{"formula": "SiBr3I adsorbed on Si/Ti-terminated C54-TiSi2(131) (axes a < b < c)", "xc": "rev-vdW-DF2", "remark": "an adsorbate has partly split; some starts fell apart, so it may be short-lived", "zero-point energy change on adsorption (ΔZPE) [eV]": -0.01, "adsorbate net charge from Bader charge analysis [e]": -1.01, "ΔΦ upon adsorption (1 adsorbate per 1.11 nm²) [eV]": 0.83, "upper end of the adsorbate's harmonic vibrational spectrum [cm-1]": 387}
{"formula": "CoH(PF3)4 adsorbate on the Co/Si-terminated CoSi2(110) facet", "xc": "rev-vdW-DF2", "zero-point energy change on adsorption (ΔZPE) [eV]": 0.01, "adsorbate net charge from Bader charge analysis [e]": -0.14, "ΔΦ upon adsorption (1 adsorbate per 1.62 nm²) [eV]": -0.07, "upper end of the adsorbate's harmonic vibrational spectrum [cm-1]": 1905}